[r2SCAN meta-GGA] a-InGaZnO4 obtained at a quenching rate of 270 K ps⁻¹, O atom (bonded to 3 In and 1 Zn; 3.90 Å from the defect) at interstitial H (charge +1; as a hydroxyl; nearest metals Zn at 2.6 Å, Zn at 2.6 Å, Zn at 2.7 Å, In at 2.9 Å and Ga at 3.1 Å) (remark: not checked against measurements; a learned potential made the glass; without the cell's charged background, about 0.2 eV higher per unit of positive charge; with the core hole its sign may differ): initial-state O 1s core-level binding energy shift relative to the O average in the defect-free film = 0.20 eV, O 1s binding energy shift without final-state effects, relative to the same atom in the absence of the defect = 0.13 eV